Ir₃Hg₂Zn [#123]
functional: DFT (r2SCAN)
magnetic moment per atom: 0.0 μB per atom

Pd₉In [#65]
functional: DFT-PBE
magnetic moment per atom: 0.0 μB per atom

LuBO₃ [#36]
functional: r²SCANh
magnetic moment per atom: 0.0 μB per atom

CaO·H2O [Pnma]
functional: DFT-PBE
magnetic moment per atom: 0.0 μB per atom

LiNiRhF₆ [#102]
functional: DFT-PBE
magnetic moment per atom: 0.0 μB per atom

Sc₂Ta₂Os₂Pt [#139]
functional: DFT (r2SCAN)
magnetic moment per atom: 0.0 μB per atom

Pa3ZrS4 [Pm-3m]
functional: DFT (r2SCAN)
magnetic moment per atom: 0.0 μB per atom

TaVOs [#107]
functional: DFT (r2SCAN)
magnetic moment per atom: 0.0 μB per atom

Cs₂Ba₃SiCl₄ [#71]
functional: HSEsol
magnetic moment per atom: 0.0 μB per atom

RhBe3 [P63/mmc]
functional: DFT (r2SCAN)
magnetic moment per atom: 0.0 μB per atom

Ge2RuI6 [R-3]
functional: r²SCAN+rVV10
magnetic moment per atom: 0.0 μB per atom

TiVCl₆ [#148]
functional: DFT-PBE
magnetic moment per atom: 0.4 μB per atom

MgV₂B₆ [#191]
functional: DFT-PBE
magnetic moment per atom: 0.0 μB per atom

cadmoindite (CdIn₂S₄)
functional: hybrid DFT (HSE06)
magnetic moment per atom: 0.0 μB per atom

Rb₂IrO₄ [#139]
functional: DFT (r2SCAN)
magnetic moment per atom: 0.3 μB per atom

Cs2BiGaBr6 [C2/m]
functional: rev-vdW-DF2
magnetic moment per atom: 0.0 μB per atom

InHf₄S₈ [#216]
functional: DFT-PBE
magnetic moment per atom: 0.0 μB per atom

Na3PdSb [P213]
functional: DFT (r2SCAN)
magnetic moment per atom: 0.0 μB per atom

Gd₆N₃Cl₄F₅ [#115]
functional: DFT (r2SCAN)
magnetic moment per atom: 0.0 μB per atom

PON [#31]
functional: DFT (r2SCAN)
magnetic moment per atom: 0.0 μB per atom

Cs2CoBr4 [Pnma]
functional: r²SCAN+U+rVV10
magnetic moment per atom: 0.0 μB per atom

TlAuI₂ [#166]
functional: hybrid DFT (HSE06)
magnetic moment per atom: 0.0 μB per atom

NaC₇ [#65]
functional: r²SCAN+rVV10
magnetic moment per atom: 0.0 μB per atom

NaSnN [#186]
functional: vdW-DF3-opt2
magnetic moment per atom: 0.0 μB per atom